Crystal, Space group, Case, Method, Remark, Result
TiN(100) (clean surface), -, "C atom (in C4H12NSi; bonded to 3 H and C; one of 2 alike) of the adsorbed product of the step SiH2(NEt2)2 → SiH2(NEt2)* + NEt2*, surface concentration Γ = 0.86 nm⁻²", r2SCAN on r2SCAN+rVV10 geometries, the program warned about the relaxation's electronic state; the product may have lower forms, Bader charge of C (ground state) -0.02 e
a-InGaZnO (In:Ga:Zn = 2:1:3), -, "O atom (bonded to 3 In; 3.17 Å from the defect) at an O vacancy holding one H (charge +1; as H on metal; the missing O was bonded to 2 In and 2 Zn; nearest metals Zn at 2.0 Å, In at 2.1 Å, In at 2.4 Å, Zn at 2.5 Å and Zn at 3.5 Å)", HSE06 on r2SCAN geometries, such values missed their lab check; a learned potential made the glass, quadrupole coupling C_Q of ¹⁷O 5.61 MHz
"zinc-blende ZnS(110), with one H2S for each top Zn, a third of them split into SH and H", -, "band of the bend of SH bonded to Zn (one mode per cell) at the reacting site before the step S-H* + HfCl4 → S-HfCl3* + HCl, 1.2 nm² cell", GGA-PBEsol, -, harmonic wavenumber 547 cm-1
the aqueous cleavage of the Cd-Se bond of Cd(OH)(H2O)2-SeH (a cluster model of CdSe) by HBr, -, "3 further explicit waters, etchant at 1 mol/L, its parts already together, a path on which the metal first binds the new group", ωB97M-V/SMD//B3LYP-D4, this method missed its lab check; includes the metal's uptake of water; the metal may hold too few waters, "Gibbs energy of the reactant complex relative to the separated reactants (25 °C) -75.4 kJ/mol; Gibbs energy of the first transition state relative to the separated reactants (Cd-Br forms, 25 °C) -69.3 kJ/mol; Gibbs energy of the intermediate relative to the separated reactants (with the bond whole and a new group other than water on the metal, 25 °C) -93.6 kJ/mol; Gibbs energy of the second transition state relative to the separated reactants (Cd-Se breaks, 25 °C) -45.1 kJ/mol; Gibbs energy of the product complex relative to the separated reactants (25 °C) -52.7 kJ/mol"
quartz (silica), "P3221, #154", "B-Cu pair (B_Si–Cu_i), net spin moment: 1 μB for charge -1, 0 μB for charge -2, metastable defect configuration for charge -2", HISS, one charge is never the lowest (negative U); this method missed its lab check, transition level above valence band (-1/-2) 7.36 eV; transition level below conduction band (-1/-2) 1.61 eV
amorphous In-Ga-Zn oxide (In:Ga:Zn = 3:1:1), -, "In atom (bonded to 5 O; to 6 O without the defect; 2.58 Å from the defect) at an O vacancy (charge 0; the missing O was bonded to 4 In; nearest metals In at 1.9 Å, In at 2.3 Å, In at 2.6 Å, In at 2.6 Å and In at 2.8 Å)", LAK on r2SCAN geometries, "such values missed their lab check, which had only other elements; a learned potential made the glass; it may ionize in a larger cell", quadrupole coupling C_Q of ¹¹⁵In -255 MHz
the aqueous cleavage of the Ge-Ge bond of Ge(GeH3)3-GeH3 (a cluster model of germanium) by HF2⁻ with NH4⁺, -, "3 further explicit waters, etchant at 1 mol/L, its parts already together, direct path with no adduct", LC-ωPBE-D3(BJ)/SMD//B3LYP-D4, this method missed its lab check, "Gibbs energy of the reactant complex relative to the separated reactants (25 °C) 21.0 kJ/mol; Gibbs energy of the transition state relative to the separated reactants (Ge-F forms, Ge-Ge breaks and H transfer, 25 °C) 184.7 kJ/mol; Gibbs energy of the product complex relative to the separated reactants (25 °C) 58.7 kJ/mol"
β-gallium oxide, "C2/m, #12", "In-Zn pair (In_Ga–Zn_Ga), charge 0, spin 1/2, on the Ga site with 4 O at a mean 1.84 Å and the Ga site with 6 O at a mean 2.00 Å, about Cs symmetry, nucleus: Ga with 6 O at 1.88 to 2.10 Å, 4.35 Å from the atom with the most spin, mean of 2 alike", r2SCAN on HSE06 geometries, -, net spin on the atom (in its Voronoi cell) 0.000 electrons